{"formula": "lutetium zinc nitride (LuZn3N3)", "sg": "#194", "xc": "r2SCAN", "mass density [g/cm^3]": 8.19, "decomposition energy (negative if stable) [meV atom⁻¹]": -33, "cohesive energy E_c [eV per atom]": 3.95}
{"formula": "Ca3Fe4V6O24", "sg": "P-1", "xc": "r2SCAN", "mass density [g/cm^3]": 3.48, "decomposition energy (negative if stable) [meV atom⁻¹]": 19, "cohesive energy E_c [eV per atom]": 5.77}
{"formula": "lanthanum nickel germanide (LaNiGe2)", "sg": "#63", "xc": "r2SCAN", "mass density [g/cm^3]": 7.36, "decomposition energy (negative if stable) [meV atom⁻¹]": -47, "cohesive energy E_c [eV per atom]": 4.90, "Fermi-level density of states [per eV per atom]": 0.45}
{"formula": "high-pressure orthorhombic iron tetraphosphide", "xc": "r²SCAN+rVV10", "mass density [g/cm^3]": 4.27, "decomposition energy (negative if stable) [meV atom⁻¹]": 23, "cohesive energy E_c [eV per atom]": 4.18, "measured": "density = 4.22 g/cm³ (orthorhombic high-pressure (p), 298 K, X-ray density)"}